Within harmonic transition-state theory on optB88-vdW//rev-vdW-DF2, the reaction HCOOH* → COOH* + H* on W(110) (remark: the same calculation in rev-vdW-DF2 missed its lab check on barriers) is found to have a decadic logarithm of the forward rate coefficient in s⁻¹ at 200 °C of 8.6, a decadic logarithm of the forward rate coefficient in s⁻¹ at 300 °C of 9.5, a decadic logarithm of the forward rate coefficient in s⁻¹ at 400 °C of 10.2, a log10 of the site-normalized backward rate constant in s⁻¹ at unit coverages, 300 °C of 5.0 and a log10 of the probability of reaction per surface impingement from the gas at 300 °C of 0.0.